Calculated properties

[DFT (PBEsol)] isolated Au adatom at a close-packed step edge of Ta(110) (remark: the same calculation in r2SCAN+rVV10 missed its lab check on metal adatoms): adsorption energy at the step's foot, from the free atom (negative if bound) = -4.909 eV
[ωB97M-V//ωB97X-D3(BJ)] the reactant complex of the gas-phase protolysis Zr(OH)2F2 + H2O → Zr(OH)3F + HF, singlet (remark: not checked against measurements): enthalpy at 298 K relative to the separated reactants = -57.5 kJ/mol
[CCSD(T)//ωB97X-D3(BJ)] homogeneous gas reaction in which Co(CH₂CHCH₂)(CO)₃ and Al(CH₃)₃ swap ligands to yield Co(CH₃)(CO)₃ and Al(CH₂CHCH₂)(CH₃)₂ (remark: not checked against measurements; a large T1 diagnostic): reaction enthalpy at 298 K = 132.1 kJ/mol
[HSE06 on r²SCAN geometries] amorphous In-Ga-Zn-O (In:Ga:Zn = 2:3:1), Zn atom (with a share of the trapped electrons; neighbours O at 1.94, 1.99 and 2.00 Å; nearest metal In at 2.82 Å; 3.69 Å from the defect) at interstitial H (charge -1; as a hydroxyl; nearest metals Ga at 2.5 Å, In at 2.7 Å, In at 2.8 Å, In at 3.0 Å and Ga at 3.0 Å) (remark: such values missed their lab check; a learned potential made the glass; it may ionize in a larger cell; metals trap two of the electrons, and in HSE06 such forms are almost never as stable as charge +1): quadrupole coupling C_Q of ⁶⁷Zn = 23.5 MHz, field-gradient asymmetry η = 0.58
[rev-vdW-DF2] bare iridium (111) substrate, band of the Ir-C stretch of CH3 bonded to Ir (one mode per cell) at the reacting site before the step Me* → CH2* + H* (earlier: Me is adsorbed alone), 1.0 nm² supercell: mean length of the stretching bonds = 2.127 Å
[r²SCAN+rVV10] clean (0001) surface of Co, reaction TiCl4 → TiCl3* + Cl* (dissociative adsorption), surface cell area 0.84 nm² (remark: this method missed its lab check on barriers): activation barrier (from the adsorbed state) = 0.19 eV, transition-state energy (relative to the separated reactants) = -2.50 eV, reverse barrier = 0.18 eV
[r²SCAN+rVV10] α-cristobalite SiO₂(101) surface with 4.9 single silanol groups per nm², band of the antisymmetric Hf-Cl stretch of Cl bonded to Hf (mixed with the torsion of OH bonded to Si; one mode per cell) at the reacting site before the step O-HfCl3* + H → O-HfCl2* + HCl (earlier: HfCl4 binds at O-H and loses Cl as HCl), 1.6 nm² supercell: mean length of the stretching bonds = 2.366 Å, Cartesian force constant between the bond's two atoms (along the bond) = 12.0 eV/Å²
[r²SCAN+rVV10] intact Si–O bond close to the SiO₂/polar-face 4H-SiC interface in model 3, 0.2 Å into the amorphous SiO2 from interface 1, the Si face, (0001), of 4H-SiC against SiO2, total charge 0, reaction: Si-O + H2O → Si-OH + H-O (remark: one path at one site in one model; a route with other bond changes is lower; HSE06 and r2SCAN have different tops; r2SCAN's zero-point terms may not suit the hybrids; not checked against measurements): energy of the transition state relative to the neutral site alone and H2O in the gas = 1.37 eV
[hybrid DFT (HSE06)] a Si vacancy near the interface of SiO2 on Si(001) (model 3), 2.1 Å into the Si from interface 1, at a site bonded to 4 Si (remark: one site in one model; the defect moves or rebonds away from this site; includes a wider rearrangement of the stack; its rebonding leaves an atom further out short of a bond; this method missed its lab check): transition level above valence band of Si (+1/0) = 0.46 eV, transition level below conduction band of Si (+1/0) = 0.66 eV, transition level above valence band of amorphous SiO2 (+1/0) = 3.88 eV, transition level below conduction band of amorphous SiO2 (+1/0) = 3.59 eV, transition level above valence band of Si (0/-1) = 0.73 eV, transition level below conduction band of Si (0/-1) = 0.39 eV
[optB88-vdW//rev-vdW-DF2] SiH₃CH₃* → SiH₂CH₃* + H* on Ni/Si-terminated NiSi(111) with 1.9 Cp/nm² preadsorbed, 1.54 nm² surface supercell (remark: the same calculation in rev-vdW-DF2 missed its lab check on clean surfaces' barriers; any barrier to entering the layer is left out): energy of the transition state relative to the gas-phase reactant = -0.15 eV
[rev-vdW-DF2//r²SCAN+rVV10] Si(110) (rest of the surface covered with H), reaction GeCl3* + H* → GeCl2* + HCl(g) (elimination from an adsorbed fragment; the group's Cl leaves with the other site's H) at two bonded surface atoms (Si-GeCl3 and Si-H), 1.25 nm² surface cell (remark: not checked against measurements; the saddle may be that of another motion): activation barrier = 2.18 eV, reverse barrier (from the adsorbed products) = 0.27 eV
[DD-PBE0 on r²SCAN geometries] additional sodium atom in the amorphous Ga₂O₃ matrix, charge state +1, averaged over cells (remark: not checked against measurements; a learned potential made the glass): barrier to migrate 10 Å from its lowest site = 2.43 eV
[r²SCAN+rVV10 + SOC] Se-site substitutional NO in a single layer of InSe in vacuum (remark: such values missed their lab check): transition level above valence band (+2/+1) = -0.89 eV, transition level below conduction band (+2/+1) = 2.93 eV, transition level relative to the vacuum level (+2/+1) = -7.13 eV, transition level above valence band (+1/0) = 0.52 eV, transition level below conduction band (+1/0) = 1.53 eV, transition level relative to the vacuum level (+1/0) = -5.72 eV
[ωB97M-V/SMD//B3LYP-D4] aqueous cleavage of the Si-O bond of Si(OH)3-OSO2OH (a cluster model of SiO2 in sulfuric acid) by HO2⁻ (keeping its O-O bond), 3 additional explicit water molecules, 1 M etchant, associative mechanism (remark: this method missed its lab check): Gibbs energy of the product complex relative to the separated reactants (25 °C) = -121.5 kJ/mol
[RPBE//rev-vdW-DF2] dissociation of adsorbed SiH₄ into SiH₃* and H* on Ni-terminated δ-Ni₂Si(100) (lattice parameters b < a < c) bearing 13.4 Si atoms per nm², 1.05 nm² surface supercell (remark: the surface itself rearranges): reverse activation barrier from the separately adsorbed products = 2.03 eV, energy of the transition state relative to the gas-phase reactant = 0.83 eV
[transition-state theory on HSE06-D3(BJ)//r²SCAN+rVV10] InN(0001)-(2×2) with N_ad atoms on an otherwise H-covered surface, reaction C2H5* + H* → C2H6(g) (recombinative desorption) at an adatom and the nearest rest atom (N-C2H5 and In-H), surface cell area 1.30 nm² (remark: r2SCAN+rVV10 missed its lab check on barriers): log10 of the rate constant of crossing the barrier in s⁻¹ (400 °C) = -16.8, log10 of the rate constant of crossing the barrier in s⁻¹ (550 °C) = -11.1, log10 of the rate constant of crossing the barrier in s⁻¹ (700 °C) = -7.2
[rev-vdW-DF2] dissociation of adsorbed CH₂NC into adsorbed CH₂ and CN on Si/Ti-terminated C54-TiSi₂(131) (axis setting a < b < c) (remark: this method missed its lab check): activation barrier from the adsorbed reactant = 0.99 eV
[r²SCAN+rVV10] monoclinic ZrO₂(1̄11) hydroxylated to 4.5 bridging OH/nm², reaction O-AlMe(OiPr)* + H2O → O-Al(OH)(OiPr)* + CH4 (co-reactant's ligand exchange; following O-H* + AlMe2(OiPr) → O-AlMe(OiPr)* + CH4; the grafted Al is bonded to two O of the surface), 1.33 nm² surface cell (remark: charges from the smooth valence density): Bader charge of the reacting Al atom at the transition state = 2.46 e, Bader charge of the reacting C atom at the transition state = -0.56 e, Bader charge of the reacting O atom at the transition state = -1.40 e, Bader charge of the reacting H atom at the transition state = 0.50 e
[PBEsol ΔSCF on r²SCAN+rVV10 geometries] hydroxylated (0001) slab of wurtzite ZnO (bridging OH: 5.6 nm⁻²), surface Zn atom (bonded to 4 O, and to Cl of the adsorbate; 1.2 Å below the adsorbate-free surface's top heavy atom; one of 2 alike) beside reacted Cl2 (split into Cl (on Zn) and Cl (on O and Zn)), θ = 0.92 nm⁻² (remark: its lab check passed, but had no case like this; the slab has an unscreened polarization field; the slab's own field lowers the top's lines by roughly 0.2 eV against the substrate's; its calibration, in a metal, may not carry over; other products may be lower): core-level Zn 2p3/2 binding energy (from the vacuum level of the adsorbate-free surface, calibrated to one measured line) = 1024.24 eV
[r²SCAN+rVV10 on rev-vdW-DF2 geometries] unpassivated (010) face of β-Ga₂O₃, ordered monolayer of the alcohol C18H38O (R-OH → RO* + H*, R = octadecyl, H* on a surface anion), molecules packed at 2.91 per nm², 2 to a cell (remark: this kind of calculation missed its lab check; such changes were mostly too negative): change in work function on coating (the step in the vacuum level, with no band bending) = -1.40 eV
[r²SCAN + harmonic transition-state theory] one additional C atom incorporated in an amorphous Ru₃₇Ta₃₇N₂₆ matrix, mean across supercells, quantum tunneling not included (remark: not checked against measurements; an unconverged hop may be higher; a cell of the glass isn't fully settled; the settled glass's own saddles weren't calculated, which makes the barrier unsure; for H in metallic glasses such barriers are mostly above the measured ones; a learned potential made the glass; may be off by several orders of magnitude): log10 of the diffusivity in m²/s (25 °C) = -41.7, log10 of the diffusivity in m²/s (100 °C) = -34.6, log10 of the diffusivity in m²/s (400 °C) = -22.0
[r²SCAN on r²SCAN+rVV10 geometries] bare W(110) slab, Si atom (bonded to N and 3 C) of intact adsorbed SiMe3(NEt2), θ = 0.88 nm⁻²: Bader charge of Si (ground state) = 2.83 e
[DFT (PBEsol)] hydroxyl-covered α-Al₂O₃(0001) with terminal OH at 5.1/nm² and bridge-bonded OH at 5.1/nm², band of the bend of OH bonded to three Al (mixed with the antisymmetric Al-O stretch of OH bonded to three Al; the lower in wavenumber of 2 such; 7 modes per cell), 1.4 nm² supercell (remark: not checked against measurements): infrared intensity (per cell, field normal to the surface) = 10 km/mol
[harmonic transition-state theory on RPBE//rev-vdW-DF2] NH₃* + I* → NH₂* + HI* reaction on the tetragonal polymorph of MoSi₂, (110) surface, Mo/Si-terminated: log10 of the forward rate constant in s⁻¹ (200 °C, per site at unit coverages) = -5.9, log10 of the forward rate constant in s⁻¹ (300 °C, per site at unit coverages) = -2.8, log10 of the forward rate constant in s⁻¹ (400 °C, per site at unit coverages) = -0.6, log10 of the backward rate constant in s⁻¹ (300 °C, per site at unit coverages) = 9.0